DFT results

compound & case & method & remark & result \\
\hline
methylated amorphous SiO2 (a model of SiOCH), with 2.8 Si-CH3 and 1.4 OH per nm², carrying the product of O-H* + Ru(dmbd)(CO)3 → O-Ru(CO)3(dmbd·H)* & reaction Ru(CO)3(dmbd·H)* + H2 → RuH(CO)3(dmbd·H)* + H* (with that H on an atom that held the fragment), 1.45 nm² supercell & optB88-vdW//r2SCAN+rVV10 & not checked against measurements; one patch of a glass that a learned potential made; the slab may have a lower form & activation barrier (from the adsorbed state) 1.28 eV; transition-state energy (relative to the separated reactants) 1.17 eV; reaction energy (from the separated reactants to the adsorbed products) 0.47 eV \\
vicinal 4H-SiC(0001) surface with bilayer steps and H termination & reaction SiH3(g) + H* → SiH4(g) (abstraction by a radical) at a surface C atom at a step's edge, 2.62 nm² surface cell & r2SCAN+rVV10 & this method missed its lab check on barriers; a barrierless path may exist & activation barrier (from the adsorbed state) 0.65 eV; transition-state energy (relative to the separated reactants) 0.44 eV; reverse barrier (from the adsorbed products) 0.22 eV; overall barrier (largest rise from any state to a later one, desorption included) 0.65 eV \\
clean Ge-terminated Si(001)-(2×1) & reaction C (second layer) + Ge (top layer) → C (top layer) + Ge (second layer) (direct exchange between the top two layers; the two bonded atoms swap places directly, with no adatom or vacancy to help), 2.36 nm² surface cell & rev-vdW-DF2//r2SCAN+rVV10 & not checked against measurements & activation barrier 2.17 eV; reverse barrier 1.86 eV \\
amorphous SiO_x (x = 1.75) in a supercell of composition Si$_{40}$O$_{70}$ & reaction Si-O + NH3 → Si-NH2 + H-O of one molecule with one Si-O bond, 3-bond average, typical sites & r2SCAN+rVV10 & barely checked against measurements; the glass is a bond-switching model; probably about 0.2 eV too low, to judge by coupled cluster on molecules; at some sites the attacked bond doesn't fully break; at some sites it includes the molecule's move from another atom, where it may react more easily & activation barrier (from the molecule's lowest state beside the bond) 2.26 eV \\
otherwise clean Si(001)-2×1 with rebonded SB steps & reaction Br* + H* → HBr(g) (recombinative desorption) at two neighbouring rebonded atoms at a step's foot (Ge-Br and Ge-H), 4.73 nm² cell & r2SCAN+rVV10 & this method missed its lab check on barriers; a structure isn't fully relaxed; no saddle was found; the steps were kept buckled, though a level form with spins is lower in some methods & activation barrier 2.31 eV \\
β-Si$_{3}$N$_{4}$(0001) slab carrying 6.0 OH and 6.0 NH surface groups per nm² & reaction O-H* + Mo(NtBu)2(NMe2)2 → O-Mo(NtBu)(NHtBu)(NMe2)2* (Mo(NtBu)2(NMe2)2 = bis(tert-butylimido)bis(dimethylamido)molybdenum), 1.50 nm² supercell & optB88-vdW//r2SCAN+rVV10 & r2SCAN+rVV10 missed its lab check on barriers; a lower path may exist; the slab has a lower form & activation barrier (from the adsorbed state) 0.55 eV; transition-state energy (relative to the separated reactants) -0.76 eV \\
H/Si(001)-(2×1) with unrebonded SB-type steps & reaction GeH2(g) + H* → GeH3* (insertion in a surface bond) at a surface Si atom at a step's edge, 4.73 nm² surface cell & RPBE//r2SCAN+rVV10 & not checked against measurements & activation barrier (from the adsorbed state) 0.32 eV; transition-state energy (relative to the separated reactants) 0.03 eV; reverse barrier 1.37 eV \\
hydroxylated MgO(111), with 13.1 bridging OH per nm² & reaction O-H* + InMe3 → O-InMe2* + CH4 (first ligand exchange), 0.91 nm² cell & RPBE//r2SCAN+rVV10 & r2SCAN+rVV10 missed its lab check on barriers & activation barrier (from the adsorbed state) 1.03 eV; transition-state energy (relative to the separated reactants) 1.10 eV; reverse barrier (from the adsorbed products) 1.52 eV; overall barrier (largest rise from any state to a later one, desorption included) 1.10 eV \\
Mo(CO)5* on a-TiO2 (4.1 OH/nm², formed via Mo(CO)6 → Mo(CO)5* + CO) & reaction Mo(CO)5* + H2 → Mo(CO)4(H2)* + CO, 1.46 nm² surface unit cell & optB88-vdW//r2SCAN+rVV10 & not checked against measurements; one patch of a glass that a learned potential made; the ligand could probably leave far faster unaided & activation barrier (from the adsorbed state) 1.17 eV; transition-state energy (relative to the separated reactants) 1.08 eV \\
hydroxyl-terminated α-Al$_{2}$O$_{3}$(0001), 15.3 bridging OH per nm² & reaction O-H* + SiMe3Cl → O-SiMe3* + HCl (first ligand exchange), 1.37 nm² surface cell & r2SCAN+rVV10 & this method missed its lab check on barriers; a lower path may exist & activation barrier (from the adsorbed state) 1.76 eV; transition-state energy (relative to the separated reactants) 1.24 eV; overall barrier (largest rise from any state to a later one, desorption included) 1.76 eV \\
clean tungsten (110) surface & reaction Mo(PhEt)2 → C16H19Mo* + H* (by C-H scission; Mo(PhEt)2 = bis(ethylbenzene)molybdenum), 1.13 nm² supercell & optB88-vdW//r2SCAN+rVV10 & r2SCAN+rVV10 missed its lab check on barriers; a lower, reacted state exists; crowded by its periodic images; the adsorbed molecule has a nearly broken bond & activation barrier (from the adsorbed state) 0.96 eV \\
hydroxylated m-ZrO$_{2}$($\bar{1}$11), OH_br density = 4.5 nm⁻² (br = bridging) & reaction O-H* + O-Hf(NMe2)3* → (O)2Hf(NMe2)2* + HNMe2 (later ligand exchange; following O-H* + Hf(NMe2)4 → O-Hf(NMe2)3* + HNMe2; the grafted Hf is bonded to two O of the surface), 1.33 nm² surface cell & HSE06-D3(BJ)//r2SCAN+rVV10 & r2SCAN+rVV10 missed its lab check on barriers; may be largely strain & activation barrier 1.27 eV; reverse barrier (from the adsorbed products) 1.10 eV \\
otherwise clean GaN(10$\bar{1}$0) under +3.0% in-plane strain & reaction CH3* + H* → CH4(g) (recombinative desorption) at two bonded surface atoms (Ga-CH3 and N-H), 1.40 nm² surface cell & ωB97M-V//r2SCAN+rVV10 & r2SCAN+rVV10 missed its lab check on barriers & activation barrier 2.55 eV; reverse barrier (from the adsorbed products) 1.14 eV \\
Cl-covered Ge(110) & reaction H2(g) + Cl* → H* + HCl(g) (exchange with a surface group; the two bonds swap partners) at a surface Ge atom, 1.36 nm² surface cell & rev-vdW-DF2//r2SCAN+rVV10 & not checked against measurements; a higher saddle may lie on the way; includes the strain of a crowded layer & activation barrier (from the adsorbed state) 1.62 eV; transition-state energy (relative to the separated reactants) 1.47 eV; reverse barrier (from the adsorbed products) 1.53 eV \\
bare Pt(111) & reaction [C2H3O2]* + MoCl5 → Cl* + [C2H3O2]MoCl4* at a full inhibitor layer of acetic acid (bound by AcOH → C2H3O2* + ½ H2; 7.2 per nm²), 1.67 nm² cell & r2SCAN+rVV10 & not checked against measurements; an unconfirmed saddle; the adsorbed precursor is ionized, so this holds only at about one per cell & activation barrier (from the adsorbed state) 2.95 eV \\
pristine TiN(100) & reaction Mo(MeCp)(CO)2(NO) → O* + C8H7MoNO2* (Mo(MeCp)(CO)2(NO) = dicarbonyl(methylcyclopentadienyl)(nitrosyl)molybdenum) at a full inhibitor layer of acetylacetone (enol) (bound by Hacac → C5H7O2* + ½ H2; 3.4 per nm²), 1.78 nm² supercell & r2SCAN+rVV10 & not checked against measurements; its electronic state is in doubt & activation barrier (from the adsorbed state) 1.81 eV \\